Calculated properties

Within HSE06+D3(BJ), monoclinic C$_7$H$_4$Br$_2$S (P2$_1$/m) (remark: doubtful) is found to have an orientationally averaged effective hole mass (harmonic average) of 0.832 m_0.
Within SOGGA11, rhombohedral CuGa$_4$MnSe$_8$ (R3m) is found to have a net magnetic moment μ of 0.28 μB per atom.
Within PET-OMat-S+D3(BJ) (machine-learned potential), Mg2CdBr6 (C2/m) is found to have a B$_0$ of 20 GPa.
rhombohedral Al$_5$N$_2$As$_2$Sb (R3m) was studied in DFT-r2SCAN, where its theoretical energy band gap equals 0.00 eV.
rhombohedral TaRuCu$_3$Pt (R3m) was studied in PET-MAD-S 1.6 (machine-learned potential), where its mean atomic volume equals 13.4 A^3/atom.
trigonal Ga$_2$InNAs$_2$ (P3m1) was studied in DFT-HSE06, where its electronic DOS in a window of about ±0.4 eV centered on the Fermi energy equals 0.085 states/eV per atom.
orthorhombic GaAl$_5$As$_6$ (Pmm2) ((001) in-plane biaxial strain of +2.4%, no out-of-plane cell relaxation) was studied in PET-OMAD-S (machine-learned potential), where its strain energy per atom equals 11.66 meV/atom and its mean in-plane stress (negative in compression) equals 3.239 GPa.
In6BSb7 (R3) was studied in GW (G₀W₀@r²SCAN), where its theoretical energy band gap equals 0.38 eV.
Within DFT-PBEsol, orthorhombic FeCoNi$_5$ (Imm2) is found to have a ρ$_{calc}$ of 9.228 g/cm^3, an average nearest-neighbour interatomic distance of 2.442 Å, a lattice parameter a of 2.449 Å, a b of 3.475 Å, a cell parameter along the c axis of 17.26 Å and a Co-site bond length averaged over the 12 nearest neighbours of 2.459 Å.
tetragonal ScIr$_2$Co (P4/mmm) was studied in vdW-DF2, where its heat of formation equals -0.55 eV per atom.
Within DFT-r2SCAN, PbSiGe2 (Amm2) (-1.6% uniaxial strain along [100]) is found to have an electronic DOS in a window of about ±0.2 eV centered on the Fermi energy of 0.070 states/eV per atom, a strain energy per atom of 2.264 meV/atom and a uniaxial stress σ (positive in tension) of -1.662 GPa.
rhombohedral AsNi$_2$GaO$_6$ (R3) (constrained to the SbNi$_2$GaO$_6$ lattice) was studied in DFT-HSE06, where its theoretical energy band gap equals 2.61 eV.
Within DFT-r2SCAN, Mn2Fe3Pt2Ni (Pmm2) (at 3 GPa) (remark: not the ground state) is found to have a theoretical energy band gap of 0.00 eV.
Within PET-OMat-S (machine-learned potential), CeFe2Zn3 (P6/mmm) is found to have a heat of formation of -0.09 eV per atom.
C13H11Br2N2Sb (Cm) (+1% biaxial strain in the (001) plane) was studied in DFT-PBEsol (remark: doubtful: the cell may not be fully relaxed), where its effective mass of electrons equals 3.49 m_0.
Within HSEsol, tetragonal ErLi$_2$Au$_3$ (P4/mmm) (constrained to the LaLi$_2$Au$_3$ lattice) (remark: doubtful: the run may have ended in a false, metastable or unconverged electronic or spin state) is found to have a net magnetic moment μ of 0.39 μB per atom.